Simulation summary

At the r2SCAN meta-GGA level, a tungsten-for-niobium substitution (W_{Nb}) in niobium(II) oxide (Pm-3m) (16.7% W) shows a density of states within about 0.4 eV of the Fermi energy of 0.456 states/eV per atom.

At the MGGAC level, a neutral Au vacancy in RhNiAuIn (F-43m) (32-atom cell) shows a density of states within about 0.4 eV of the Fermi energy of 0.692 states/eV per atom.

According to r2SCAN meta-GGA, monoclinic aluminum orthoniobate (remark: doubtful) has an electron effective mass of 1.35 m0.

According to MACE-MPA-0 (machine-learned potential), CsRhSe2 (R3m) has a mean atomic volume of 27 A^3/atom.

According to SevenNet-l3i5 (machine-learned potential), the (001) surface of IrCo2 (C2/m) (17.5 Å film) has a surface energy γ of 2.4 J/m².

According to r2SCAN meta-GGA, a (11-20)-oriented film of Ta2VC2 (about 9 Å thick (on the ordered crystal's own axes), with Hf for the outermost Ta) has a work function Φ of 3.0 eV.

According to r2SCAN+rVV10+SOC, the (001) surface of Tl2CdGeSe4 (I-42m) (13.4 Å film) has a surface energy γ of 0.9 J/m².

According to HSE06 hybrid DFT, TiAu2Ga (P4/mmm) has a mean atomic volume of 17 A^3/atom.

According to DFT (PBEsol), neutral interstitial chromium (Cr_{i}) in CrSnO2 (P6_3/mmc) (32-atom cell, from the pure elements) has a defect formation energy of 3.2 eV.

At the PBEsol+DMFT level, a neutral Zn vacancy (site 3 of 3) in HfFe6Zn6 (C2/m) (26-atom cell) shows a largest screened d-shell local moment in the paramagnetic phase of 1.794 μB and a max. instantaneous d moment of 2.318 μB.

At the r2SCAN meta-GGA level, the (10-10) surface of SrPt2Ge (P63/mmc) (3.8 Å film) (remark: doubtful) shows a density of states within about 0.2 eV of the Fermi energy of 0.881 states/eV per atom.

At the HISS level, a bromine-for-sulfur substitution (Br_{S}) in Sc4NS (C2/m) (1 in 6) shows a density of states within about 0.4 eV of the Fermi energy of 0.438 states/eV per atom.